Calculated properties

IrSiP (space group No. 31) (under biaxial strain of +0.75% in the (010) plane) was studied in mBEEF, where its strain energy equals 1.954 meV atom⁻¹ and its avg. in-plane stress (+ = tension) equals 2.860 GPa.

α-cesium lead chloride (under biaxial strain of -1% in the (001) plane) was studied in vdW-DF-C09, where its strain energy equals 1.642 meV atom⁻¹ and its avg. in-plane stress (+ = tension) equals -0.779 GPa.

Within MACE-MPA-0 (machine-learned potential), Ir5CuAl4 (space group P4/mmm) (-1.5% biaxial strain in the (001) plane, other dimensions held) is found to have a strain energy of 11.60 meV atom⁻¹ and an avg. in-plane stress (+ = tension) of -9.626 GPa.

Within r²SCAN, Sr2Zn2As3 (space group No. 12) (under biaxial strain of -1.2% in the (001) plane) is found to have a strain energy of 2.788 meV atom⁻¹ and an avg. in-plane stress (+ = tension) of -1.442 GPa.

Within PET-OMat-S (machine-learned potential), ordered ZrIrAl1.5Ga0.5 (space group No. 8) (under biaxial strain of +2% in the (010) plane) is found to have a strain energy of 7.269 meV atom⁻¹ and an avg. in-plane stress (+ = tension) of 3.173 GPa.

Within PET-OMat-S (machine-learned potential), Ag2CuInS4 (space group No. 121) (ε_biax = +1.6% in the (001) plane, all other strains zero) is found to have a strain energy of 4.273 meV atom⁻¹ and an avg. in-plane stress (+ = tension) of 1.834 GPa.

Cu7Ag (space group No. 187) (under biaxial strain of -0.75% in the (10-10) plane) was studied in MACE-MPA-0 (machine-learned potential), where its strain energy equals 0.826 meV atom⁻¹ and its avg. in-plane stress (+ = tension) equals -1.381 GPa.

ZrSnS4 (space group No. 115) (-3% uniaxial deformation along [001], cell otherwise fixed) was studied in GGA-PBEsol, where its strain energy equals 4.275 meV atom⁻¹ and its stress along the uniaxial loading direction (positive for tension) equals -1.926 GPa.

ordered Ge0.5Si0.5O2 (space group No. 113) (under biaxial strain of +0.8% in the (100) plane) was studied in GGA-PBEsol, where its strain energy equals 1.510 meV atom⁻¹ and its avg. in-plane stress (+ = tension) equals 3.851 GPa.

Within SevenNet-l3i5 (machine-learned potential), TaCo2Ni (space group No. 119) (+4.5% [100]/[001] shear strain) is found to have a strain energy of 6.424 meV atom⁻¹ and a σ_shear of 3.754 GPa.

WNi4 (space group I4/m) (+1.2% uniaxial strain along [110]) was studied in PET-OMat-S (machine-learned potential), where its strain energy equals 0.938 meV atom⁻¹ and its stress along the uniaxial loading direction (positive for tension) equals 2.199 GPa.

Sc5RhPd4 (space group No. 123) (under biaxial strain of +2% in the (100) plane) was studied in MACE-MPA-0 (machine-learned potential), where its strain energy equals 5.707 meV atom⁻¹ and its avg. in-plane stress (+ = tension) equals 2.559 GPa.

Within PET-MAD-S 1.6 (machine-learned potential), Pb3ZrTi2O9 (space group No. 6) (ε_[001] = +0.8%, uniaxial) is found to have a strain energy of 0.391 meV atom⁻¹ and a stress along the uniaxial loading direction (positive for tension) of 1.095 GPa.

Gd2S3-type yttrium oxide (-3% uniaxial deformation along [010], cell otherwise fixed) was studied in GGA-PBEsol, where its strain energy equals 13.54 meV atom⁻¹ and its stress along the uniaxial loading direction (positive for tension) equals -11.51 GPa.

TaTiMn4B2 (space group Amm2) (+0.8% uniaxial strain along [100]) was studied in CHGNet 0.3.0 (machine-learned potential) (remark: doubtful: it relaxed to a cell whose proportions differ from the given one's by over 8%), where its strain energy equals 0.290 meV atom⁻¹ and its stress along the uniaxial loading direction (positive for tension) equals 1.162 GPa.

Within PET-OMat-S (machine-learned potential), PbSiGe2 (space group Amm2) (+0.8% uniaxial strain along [100]) is found to have a strain energy of 0.332 meV atom⁻¹ and a stress along the uniaxial loading direction (positive for tension) of 0.495 GPa.

Within MACE-MPA-0 (machine-learned potential), Pd6NiAg (space group No. 123) (ε_[001] = -0.5%, uniaxial) is found to have a strain energy of 0.082 meV atom⁻¹ and a stress along the uniaxial loading direction (positive for tension) of -0.341 GPa.

ordered In0.4Ga0.6As0.6Sb0.4 (space group No. 160) (ε_[0001] = +1.5%, uniaxial) was studied in GGA-PBEsol, where its strain energy equals 1.779 meV atom⁻¹ and its stress along the uniaxial loading direction (positive for tension) equals 1.446 GPa.

Within CHGNet 0.3.0 (machine-learned potential), Mo2As3 (space group No. 12) (ε_[001] = -1%, uniaxial) is found to have a strain energy of 0.416 meV atom⁻¹ and a stress along the uniaxial loading direction (positive for tension) of -0.686 GPa.

Within Stillinger-Weber (force field), ordered Hg0.5Zn0.5S0.75Te0.25 (space group No. 160) (under biaxial strain of -1% in the (11-20) plane) is found to have a strain energy of 1.742 meV atom⁻¹ and an avg. in-plane stress (+ = tension) of -1.179 GPa.

TiZnAl (space group No. 194) (ε_[1-100] = -2%, uniaxial) was studied in HSE, where its strain energy equals 4.354 meV atom⁻¹ and its stress along the uniaxial loading direction (positive for tension) equals -4.588 GPa.

Within SevenNet-0 (machine-learned potential), Mg2CrTaN4 (space group P2/m) (+1.5% uniaxial strain along [100]) is found to have a strain energy of 1.615 meV atom⁻¹ and a stress along the uniaxial loading direction (positive for tension) of 3.361 GPa.

Within rigid-ion Morse (force field), K2NiF4-type strontium orthotitanate (ε_[110] = +4.5%, uniaxial) is found to have a strain energy of 14.47 meV atom⁻¹ and a stress along the uniaxial loading direction (positive for tension) of 7.114 GPa.

V3B4 (space group No. 71) (ε_[001] = +1.5%, uniaxial) was studied in MACE-MPA-0 (machine-learned potential), where its strain energy equals 3.630 meV atom⁻¹ and its stress along the uniaxial loading direction (positive for tension) equals 9.002 GPa.